Calculations on a (11-20) slab of scandium iridium boride ScIr3B4 [P6_3/m] (outermost layer B, subsurface Ir) with DFT (r2SCAN) yield a work function of 4.92 eV.